Calculated properties

1. cubic NbCo₂ (space group Fd3̄m, #227): TM N(E) within ~0.4 eV of E_F 1.500 states/eV per atom